## gas-phase EI fragmentation pathway FeCl2(CO)4 + e⁻ → FeCl(CO)4 + Cl⁺ + 2e⁻
B2GP-PLYP-D3(BJ)//ωB97X-D3(BJ) results
remark: not checked against measurements; the double hybrid and the other functionals disagree
thermodynamic energy threshold E_thr at 0 K: 14.57 eV

## amorphous-phase InGaZnO4, O atom (bonded to 1 In and 3 Zn; 2.83 Å from the defect) at an O vacancy holding two H (charge +2; as one H on metal and a hydroxyl; the missing O was bonded to 3 In; nearest metals In at 2.0 Å, In at 2.1 Å, In at 2.3 Å, Zn at 3.1 Å and In at 3.2 Å)
r2SCAN meta-GGA results
remark: such values missed their lab check; a learned potential made the glass
¹⁷O quadrupole coupling C_Q (eQV_zz/h): -1.25 MHz
quadrupole asymmetry parameter η: 0.53

## a-In-Zn-O (cation ratio In:Zn = 1:5), O atom (bonded to 1 In and 3 Zn; 3.62 Å from the defect) at interstitial H (charge +1; as a hydroxyl; nearest metals Zn at 2.5 Å, Zn at 2.5 Å, Zn at 2.6 Å, Zn at 2.7 Å and Zn at 2.8 Å)
HSE06 on r²SCAN geometries results
remark: such values missed their lab check; a learned potential made the glass; includes a lasting rearrangement of the glass
¹⁷O quadrupole coupling C_Q (eQV_zz/h): -1.63 MHz

## a-Ga-Zn-O (cation ratio Ga:Zn = 1:2), Ga atom (bonded to 4 O; to 5 O without the defect; 2.36 Å from the defect) at an O vacancy (charge +2; the missing O was bonded to 2 Ga and 2 Zn; nearest metals Zn at 1.6 Å, Zn at 2.1 Å, Ga at 2.4 Å, Ga at 2.9 Å and Zn at 3.1 Å)
r2SCAN meta-GGA results
remark: such values missed their lab check; a learned potential made the glass; includes a lasting rearrangement of the glass
quadrupole interaction constant C_Q of the ⁷¹Ga nucleus: 12.6 MHz
quadrupole asymmetry parameter η: 0.78

## gas-phase reaction WO(NMe2)4 → W(O)H(NMe2)3 + MeN=CH2
ωB97M(2)//PBE0-D3(BJ) results
remark: not checked against measurements
single-step enthalpy barrier at 298 K: 152.6 kJ mol⁻¹

## single W adatom at a close-packed step of Cu(100)
transition-state theory on RPBE with r²SCAN+rVV10's prefactor results
remark: the same calculation in r2SCAN+rVV10 missed its lab check on barriers; the adatom is metastable, as it's lower once it enters or rearranges the surface; functionals disagree on its spin
interlayer mass-transport rate per path, hopping mechanism, downward, at 25 °C: 5.7e-06 s⁻¹
interlayer mass-transport rate per path, hopping mechanism, downward, at 100 °C: 0.021 s⁻¹
interlayer mass-transport rate per path, hopping mechanism, downward, at 250 °C: 250 s⁻¹
interlayer mass-transport rate per path, hopping mechanism, downward, at 400 °C: 44000 s⁻¹

## (0001) face of beta-Si3N4 bearing 6.0 NH2 and 6.0 NH species per square nanometre, Si atom (in C4H11NSi; bonded to 2 H and N, and to N of the surface) of the adsorbed product of the step N-SiH2(NEt2)* + H → N-SiH2(NEtCHMe)* + H2 (earlier: SiH2(NEt2)2 binds at N-H and loses NEt2 as HNEt2), surface coverage 0.67 nm⁻²
HSE06 ΔSCF on r²SCAN+rVV10 geometries results
remark: not checked against measurements; the product may have lower forms
core-level Si 2p3/2 binding-energy shift (relative to Si bonded to 2 H and 2 N in gaseous SiH2(NEt2)2): -0.98 eV

## gaseous WOF, N2 bath gas at 100 Pa, reactant at 10 Pa
unimolecular rate theory on ωB97M-V//PBE0-D3(BJ) results
remark: this method missed its lab check on main-group rates; spin-orbit coupling is treated only roughly; a ground state's spin is unsure
log₁₀ k_uni,tot (s⁻¹), upper bound for one-step decomposition at T = 100 °C: -68.4
log₁₀ k_uni,tot (s⁻¹), upper bound for one-step decomposition at T = 200 °C: -51.9
log₁₀ k_uni,tot (s⁻¹), upper bound for one-step decomposition at T = 300 °C: -41.2
log₁₀ k_uni,tot (s⁻¹), upper bound for one-step decomposition at T = 400 °C: -33.7

## amorphous In-Ga-Zn oxide (In:Ga:Zn = 2:1:2), H atom (neighbours Zn at 1.71 Å (which has 3 O), Zn at 1.74 Å (4 O); nearest O at 2.50 and 2.61 Å) at interstitial H (charge -1; as H on metal; nearest metals Zn at 1.7 Å, Zn at 1.7 Å, In at 2.7 Å, In at 3.2 Å and Zn at 3.4 Å)
r2SCAN meta-GGA results
remark: such values missed their lab check, which had only other elements; a learned potential made the glass; usually not the lowest form at this charge
²H quadrupole coupling constant C_Q: 0.036 MHz
quadrupole asymmetry parameter η: 0.88

## PH3 on θ = 0.5 ML O (threefold hollows, 2×1) on W(110), coverage 0.88 per nm², reacted: split into PH2 (on W) and H (on W), 1 P-H bond opened
vdW-DF2 results
remark: not checked against measurements; other products may be lower
reactive chemisorption energy, gas-phase reference (negative = exothermic): -0.91 eV

## the Σ33 (714)[11-2] symmetric tilt grain boundary in bcc Ta
LAK + Landauer transport results
remark: the same calculation in r2SCAN missed its lab check
specific resistance: 1.16 fΩ m²
average reflection probability R: 65.6 %
Landauer conductance per unit cross-sectional area: 0.5674 ×10¹⁵ S/m²

## clean (0001) facet of Ru, bis(cyclopentadienyl)ruthenium adsorbed on a full inhibitor layer of butanethiol (bound by BuSH → C4H9S* + ½ H2; 5.7 per nm²), in-plane cell area 1.57 nm²
r²SCAN+rVV10 results
remark: not checked against measurements
ΔE_ads for the molecularly adsorbed state (negative = stable): -0.52 eV

## ZB GaN containing titanium dopants on 12.5% of cation sites and compensating cation vacancies at a site fraction of 4.17%, no applied stress, one SQS realization with cell contents Ga40Ti6N48
r²SCAN+rVV10 results
mean Ga charge state from Bader partitioning, positive for electron loss: 1.65 e
mean Ti charge state from Bader partitioning, positive for electron loss: 2.03 e
mean N charge state from Bader partitioning, positive for electron loss: -1.63 e

## substitutional Cl on Cu sites at the (112)[1-10] symmetric tilt grain boundary of θ-phase CuAl2, solute swapped for a Cu atom 0.5 Å from the plane of the boundary, one per 0.83 nm² of boundary area
r2SCAN meta-GGA results
remark: not checked against measurements; the solute relaxes over 1 Å off that site
E_seg vs. substitutional solute in bulk CuAl2 (E_seg < 0: segregation favored): -1.48 eV

## an O vacancy in amorphous In-Ga oxide (In:Ga = 3:1), 180-atom sample no. 7
HISS results
remark: a learned potential made the glass; not checked against measurements
(+2/0) charge transition level below the conduction band minimum, between the most stable site of each charge state: -0.25 eV

## a-In-Zn-O (cation ratio In:Zn = 1:1), In atom (bonded to 6 O; 3.43 Å from the defect) at interstitial H (charge -1; as a hydroxyl; nearest metals In at 2.7 Å, In at 2.7 Å, In at 2.9 Å, In at 3.1 Å and Zn at 3.1 Å)
r2SCAN meta-GGA results
remark: such values missed their lab check, which had only other elements; a learned potential made the glass; it may ionize in a larger cell; metals trap two of the electrons, and in HSE06 such forms are almost never as stable as charge +1; includes a lasting rearrangement of the glass
C_Q(¹¹⁵In): 151 MHz
quadrupole asymmetry parameter η: 0.83